At the DFT-r2SCAN level, La6Ag5Ga (space group Immm) shows a V$_{zz}$(Ga) of -0.72 ×10²¹ V/m², a η of the EFG at Ga of 0.97, an absolute value of eQV_zz/h at the gallium nucleus of 2.98 MHz and a Ga NQR frequency ν$_{NQR}$ (highest line) of 1.71 MHz. According to r2SCAN+rVV10, MgCe$_2$Rb$_3$S$_6$ (space group #12) has an average volume per atom of 27.3 Å^3/atom. At the r2SCAN+U level, Ni$_5$Lu$_3$O$_{12}$ (space group #230) shows an average Bader volume per Lu atom of 11.4 Å³, an average Bader volume per Ni atom of 8.7 Å³ and an average Bader volume per O atom of 11.9 Å³. According to r2SCAN+rVV10, In$_3$SbSe$_6$ (space group #11) has an out-of-plane (⊥ ab) electron effective mass m* of 0.42 m0, an effective electron mass in the b direction of 0.51 m0 and an electron effective mass along [100] of 2.0 m0.